PBEsol0 predicts that ScBiO4 (I-4) has a theoretical minimum direct energy gap of 4.746 eV.
PBE+D3(BJ) predicts that W2MoS4Se2 (P3m1) (uniaxial ε_[0001] = +2%, ε⊥ = 0) has a theoretical minimum direct energy gap of 1.398 eV.
mBJ predicts that GeSnO4 (Cmmm) has a theoretical minimum direct energy gap of 2.874 eV.
PBEsol0 gives an atomically thin sheet of Sc4SeS5 a theoretical minimum direct energy gap of 2.772 eV.